DFT results

crystal  system  method  remark  d_Ga-O (new bond, final state) [angstrom]
OH-covered wurtzite ZnO(0001) with 5.6 bridging OH groups per nm²  reaction O-H* + GaEt3 → O-GaEt2* + C2H6 (first ligand exchange), in-plane supercell area 1.08 nm²  r2SCAN+rVV10  the polar slab has an unscreened field  1.89